Calculated properties

According to HSE06 + spin-orbit coupling, In₂BaTe₄ (Cccm, orthorhombic) has a thermopower S (undoped, T = 900 K) of -417 μV K⁻¹.

At the HSE06 + spin-orbit coupling level, holes in Pt₂RbS₃ (R3̄m, rhombohedral) shows a thermopower at 600 K for a doping level of 1e+18 cm⁻³ of 751 μV K⁻¹, a thermopower at 600 K for a doping level of 1e+19 cm⁻³ of 553 μV K⁻¹, a thermopower at 600 K for a doping level of 1e+20 cm⁻³ of 355 μV K⁻¹ and a thermopower at 600 K for a doping level of 1e+21 cm⁻³ of 158 μV K⁻¹.

According to PBEsol + spin-orbit coupling, rock-salt HfN (Fm3̄m, cubic) has a Tc (μ* = 0.10) of 9.8 K and a Tc (μ* = 0.16) of 5.2 K.

According to r²SCAN, CaP₂ (P2₁/c, monoclinic) has a wavenumber of the highest-lying longitudinal polar phonon of 439 1/cm.

At the r²SCAN level, CaGaO(BO3) (Ccc2) shows a C11 of 107 GPa, a C12 of 80.7 GPa, a C13 of 60.1 GPa, a C22 of 125 GPa, a C23 of 56.5 GPa and a C33 of 178 GPa.

At the r²SCAN level, Ag₃NSeO₃ (R3c, rhombohedral) shows a high-frequency relative permittivity of 5.13, a lattice contribution to the static dielectric constant of 3.79, a refractive index n of 2.26, a Δn of 0.023, a below-gap reflectance of 0.150 and an electronic dipole polarizability of 16.5 Å³ per formula unit.

At the r²SCAN level, InLiP₂O₇ (P2₁, monoclinic) shows a maximum longitudinal piezoelectric coefficient e33* of 0.12 C/m², a maximum d33 over all directions of 1.3 pC/N, a max. piezo charge constant d (shear mode) of 3.5 pC/N, a hydrostatic piezoelectric strain coefficient (magnitude) of 0.7 pC/N, a maximum g33 over all directions of 25.2 mV m/N and a maximum piezoelectric coupling k² for the thickness mode of 0.3 %.

At the r²SCAN and r²SCAN+rVV10 level, BiSeBr (Pnma, orthorhombic) shows a high-frequency relative permittivity of 7.97, a lattice contribution to the static dielectric constant of 25.4, a refractive index n of 2.82, a Δn of 0.524, a below-gap reflectance of 0.227 and an electronic dipole polarizability of 14.9 Å³ per formula unit.

At the r²SCAN level, SnAg₃F₇ (Cm, monoclinic) shows a refractive index for light polarized at θ = 74° from z and φ = 180° from x of 1.703, a refractive index for light polarized at θ = 16° from z and φ = 0° from x of 1.706 and a refractive index for light polarized along the b axis of 1.709.

At the HSE06 + spin-orbit coupling level, holes in TiMg₃BaN₄ (Cm, monoclinic) shows a thermopower at 600 K for a doping level of 1e+18 cm⁻³ of 720 μV K⁻¹, a thermopower at 600 K for a doping level of 1e+19 cm⁻³ of 522 μV K⁻¹, a thermopower at 600 K for a doping level of 1e+20 cm⁻³ of 328 μV K⁻¹ and a thermopower at 600 K for a doping level of 1e+21 cm⁻³ of 161 μV K⁻¹.

According to r²SCAN+U, double perovskite MnNiSm₂O₆ (600 K) has a 3rd-order/2nd-order force ratio in percent for thermal displacements with classical statistics of 20, a percentage share of four-phonon interactions in the scattering of heat-conducting phonons of 8 and a coherences' conductivity κC as a percentage of total lattice thermal conductivity of 16.

According to HSE06 + spin-orbit coupling, orthorhombic Ga₂Se₃ (Imm2, orthorhombic) has an intrinsic Seebeck coefficient along the a axis at 900 K of -270 μV K⁻¹, a Sb (undoped, 900 K) of -908 μV K⁻¹ and a Sc (undoped, 900 K) of -796 μV K⁻¹.

According to r²SCAN + spin-orbit coupling, conduction-band electrons in beta-ZnC₂O₄ has a thermopower at room temperature for a doping level of 1e+18 cm⁻³ of -745 μV K⁻¹, a thermopower at room temperature for a doping level of 1e+19 cm⁻³ of -547 μV K⁻¹, a thermopower at room temperature for a doping level of 1e+20 cm⁻³ of -350 μV K⁻¹ and a thermopower at room temperature for a doping level of 1e+21 cm⁻³ of -164 μV K⁻¹.

According to HSE06 + spin-orbit coupling, holes in 2H-WS2 (P63/mmc) has a thermopower at room temperature for a doping level of 1e+18 cm⁻³ of 432 μV K⁻¹, a thermopower at room temperature for a doping level of 1e+19 cm⁻³ of 238 μV K⁻¹, a thermopower at room temperature for a doping level of 1e+20 cm⁻³ of 81 μV K⁻¹ and a thermopower at room temperature for a doping level of 1e+21 cm⁻³ of 35 μV K⁻¹.

At the r²SCAN+rVV10 level, monoclinic GeP shows a mean force-constant self-term for Ge of 211 N/m and a mean force-constant self-term for P of 169 N/m.

According to r²SCAN+U, VAl₂GaO₆ (R3, rhombohedral) (600 K) has a κL along a in a single 100 nm grain of 4.5 W/m-K, a single-grain lattice thermal conductivity κl (b axis, 100 nm grain) of 4.5 W/m-K and an intragrain lattice thermal conductivity along c for a grain size of 100 nm of 4.7 W/m-K.